{"formula": "monoclinic ordered Mg2.5Zn0.5Sb2", "sg": "Pm, #6", "xc": "HSE06", "calculated band gap [eV]": 0.32}
{"formula": "K3Fe2Sc(SeO3)6", "sg": "P-31m", "xc": "r²SCAN", "total magnetic moment per atom [Bohr magnetons per atom]": 0.00}